When HfO2 (Pca21) (+2.4% uniaxial strain along [100]) is calculated with PET-OMat-S (machine-learned potential), the min. optical phonon freq. at Γ (imag. as negative) is 111.5 cm^-1.

When HfSiTe (P4/nmm) is calculated with PET-MAD-S 1.6 (machine-learned potential), the min. optical phonon freq. at Γ (imag. as negative) is 64.39 cm^-1.

When Ga2N5Sc2Y (R-3m) is calculated with PET-OMat-S (machine-learned potential), the min. optical phonon freq. at Γ (imag. as negative) is 69.19 cm^-1.

When Cd6SSe2Te3 (Cm) is calculated with Stillinger-Weber (force field), the min. optical phonon freq. at Γ (imag. as negative) is 56.51 cm^-1.

When 4H-SiC (P63mc) (+1.5% biaxial strain in the (0001) plane, other dimensions held) is calculated with non-SCC DFTB (tight binding), the min. optical phonon freq. at Γ (imag. as negative) is 195.7 cm^-1.

We ran DFT (PBE) on hexagonal La2O3 (P-3m1) (+2% [0001] uniaxial strain, lateral dimensions fixed) and found that its min. optical phonon freq. at Γ (imag. as negative) is 93.63 cm^-1, its average electronic part of the relative permittivity is 4.722, its static refractive index n(0) averaged over directions is 2.173 and its signed birefringence (n_ε − n_ω) is -0.039. As measured, unstrained La2O3 (P-3m1) has an electronic permittivity of 4 (from refractive index squared) and a refractive index of 1.89 (at 2000 nm).

We ran MACE-MPA-0 (machine-learned potential) on CNa6O (P-6m2) and found that its min. optical phonon freq. at Γ (imag. as negative) is -91.80 cm^-1.

When ordered AlAs0.5Sb0.5 (P-4m2) is calculated with PET-MAD-S 1.6 (machine-learned potential), the min. optical phonon freq. at Γ (imag. as negative) is 83.62 cm^-1.

When an isolated sheet of ClNZr (uniaxial strain of +0.75% in the sheet plane, transverse to the shortest primitive vector) is calculated with SevenNet-0 (machine-learned potential), the min. optical phonon freq. at Γ (imag. as negative) is 99.45 cm^-1.

When ordered InSe0.5S0.5 (P3m1) (external pressure of 3 GPa) is calculated with PBE+D3(BJ), the min. optical phonon freq. at Γ (imag. as negative) is 32.93 cm^-1.

When As3CdCsO6 (R3) is calculated with DFT (PBEsol), the min. optical phonon freq. at Γ (imag. as negative) is 47.86 cm^-1, the average electronic part of the relative permittivity is 3.740, the static refractive index n(0) averaged over directions is 1.934 and the signed birefringence (n_ε − n_ω) is 0.032.

We ran SevenNet-l3i5 (machine-learned potential) on LaScAl2O6 (Imm2) and found that its min. optical phonon freq. at Γ (imag. as negative) is -107.0 cm^-1.

We ran AM05 on antiperovskite Ca3OPb (Pm-3m) (uniaxial strain ∥ [110]: -1%) and found that its min. optical phonon freq. at Γ (imag. as negative) is 101.8 cm^-1.

We ran DFT (PBE) on cubic Laves phase CaRh2 (external pressure of 2.5 GPa) and found that its min. optical phonon freq. at Γ (imag. as negative) is 92.03 cm^-1.

When ordered SnS0.5Te0.5 (P4/mmm) (external pressure of 2 GPa) is calculated with DFT (PBEsol), the min. optical phonon freq. at Γ (imag. as negative) is -88.04 cm^-1.

We ran PET-MAD-S 1.6 (machine-learned potential) on ordered Ga0.8Al0.2N (R3m) and found that its min. optical phonon freq. at Γ (imag. as negative) is 91.99 cm^-1.

When CaLuScSe2Te2 (P2/m) is calculated with PET-OMat-S (machine-learned potential), the min. optical phonon freq. at Γ (imag. as negative) is 60.66 cm^-1.

We ran DFT (PBEsol) on AsBGaN (P3m1) (in the GaBNP lattice) and found that its min. optical phonon freq. at Γ (imag. as negative) is 102.9 cm^-1.

When WReO6 (P4/mmm) is calculated with PET-OMAD-S (machine-learned potential), the min. optical phonon freq. at Γ (imag. as negative) is 54.28 cm^-1.

We ran r2SCAN meta-GGA on Tl3AsSe2S (Cm) (+1.6% uniaxial strain along [001]) and found that its min. optical phonon freq. at Γ (imag. as negative) is 18.38 cm^-1.

When ordered YSc2.5Ga0.5N4 (P4/mmm) is calculated with PET-MAD-S 1.6 (machine-learned potential), the min. optical phonon freq. at Γ (imag. as negative) is -157.3 cm^-1.

We ran r2SCAN meta-GGA on ordered K0.4Na0.6Cl (I4/mmm) and found that its min. optical phonon freq. at Γ (imag. as negative) is 42.69 cm^-1, its average electronic part of the relative permittivity is 2.333, its static refractive index n(0) averaged over directions is 1.528 and its signed birefringence (n_ε − n_ω) is -0.007.

We ran DFT-LDA on NiAs-type BiNi (uniaxial strain ∥ [0001]: -1%) and found that its min. optical phonon freq. at Γ (imag. as negative) is 97.66 cm^-1.

When CdNi2Ru (Fm-3m) is calculated with SevenNet-l3i5 (machine-learned potential), the min. optical phonon freq. at Γ (imag. as negative) is 105.0 cm^-1.